Calculated properties

Calculations on Cu2 Sc1 Zn9 in I4_1/amd with DFT (r2SCAN) yield a formation energy of -0.20 eV per atom.
Calculations on Sr2CrO4 in Pnma with r²SCAN+U yield a formation energy of -2.77 eV per atom.
With r²SCAN+rVV10, we obtain for Ac1 Li1 Pb1 Te3 in P2_1/m a formation energy of -1.21 eV per atom.
Calculations on Mg2UTeO8 in Cmmm with DFT (r2SCAN) yield a formation energy of -2.46 eV per atom.
Calculations on Ag1 Ba1 F11 Zr2 in I4_1/a with DFT (r2SCAN) yield a formation energy of -3.75 eV per atom.
With DFT (r2SCAN), we obtain for In1 Mg1 Zr2 in I4/mmm a formation energy of -0.24 eV per atom.
With DFT (r2SCAN), we obtain for Co1 Ni1 Rh2 in I-4m2 a formation energy of 0.03 eV per atom.
With r²SCAN+U, we obtain for CsTl2NpBr6 in P21/c a formation energy of -1.59 eV per atom.
Calculations on Ba2IrGa3 in P63/mmc with DFT (r2SCAN) yield a formation energy of -0.52 eV per atom.
With r²SCAN+rVV10, we obtain for CdBeTe2 in Pmn21 a formation energy of -0.45 eV per atom.
With DFT (r2SCAN), we obtain for Bi2 Pd8 Si1 in C2/m a formation energy of -0.33 eV per atom.
With DFT (r2SCAN), we obtain for Cu2 Np1 S4 Tl2 in C2/m a formation energy of -0.95 eV per atom.
With DFT (r2SCAN), we obtain for Fe1 La2 Mg4 Rh1 in Amm2 a formation energy of -0.19 eV per atom.
Calculations on Pt2 Sr1 Zn2 in I4/mmm with DFT (r2SCAN) yield a formation energy of -0.75 eV per atom.
With DFT (r2SCAN), we obtain for Co2 In1 La6 in Immm a formation energy of -0.17 eV per atom.
With r²SCAN+rVV10, we obtain for B1 Ca1 Fe1 in P4/nmm a formation energy of -0.14 eV per atom.
With DFT (r2SCAN), we obtain for Al1 Au4 Ca1 Zn2 in R-3m a formation energy of -0.44 eV per atom.
With r²SCAN+U+rVV10, we obtain for FrMnBr3 in P63/mmc a formation energy of -1.62 eV per atom.
With DFT (r2SCAN), we obtain for Ca2 Mo1 N4 Zn1 in Pmn2_1 a formation energy of -0.89 eV per atom.
Calculations on Co4 Mn5 Ru1 in P4/mmm with DFT (r2SCAN) yield a formation energy of -0.12 eV per atom.
Calculations on La1 Sn6 Sr1 in P4/mmm with DFT (r2SCAN) yield a formation energy of -0.47 eV per atom.
With r²SCAN+U, we obtain for F6 Fe1 In1 Li1 in P4_2nm a formation energy of -2.81 eV per atom.
With DFT (r2SCAN), we obtain for MgZn2-type DyTc2 a formation energy of -0.21 eV per atom.
Calculations on Cu3 F1 K2 O12 P3 Zn1 in P2_1/m with DFT (r2SCAN) yield a formation energy of -2.02 eV per atom.
Calculations on Gd1 K1 O2 in R-3m with DFT (r2SCAN) yield a formation energy of -2.92 eV per atom.
Calculations on Rb3 Te4 Tl1 in Immm with r²SCAN+rVV10 yield a formation energy of -0.76 eV per atom.
Calculations on Pt4 Rh4 Ru1 in I4/mmm with DFT (r2SCAN) yield a formation energy of -0.03 eV per atom.
Calculations on LaNiAl4Ge2 in R-3m with DFT (r2SCAN) yield a formation energy of -0.57 eV per atom.
Calculations on Cr1 Fe5 Ir6 in Immm with DFT (r2SCAN) yield a formation energy of -0.18 eV per atom.
With DFT (r2SCAN), we obtain for C6 Mg1 N6 Na4 S6 in P-31c a formation energy of -0.41 eV per atom.
Calculations on Au1 F1 Rb2 in Pnma with r²SCAN+rVV10 yield a formation energy of -1.51 eV per atom.
Calculations on Cu1 O21 P6 Ta2 in P2_1/c with r²SCAN+U yield a formation energy of -2.53 eV per atom.